Simulation summary

[r²SCAN molecular dynamics] clean TaC(100) surface, recoil ejection of C from the surface, 0.79 nm² slab at 0 K, outermost C with 5 bonds to substrate Ta, launched at 9.255 eV along the outward normal, single run: local magnetic moment in the atomic spheres of the C at 51.16 fs = 1.07 μB, local magnetic moment in the atomic spheres of the C at 66.25 fs = 1.07 μB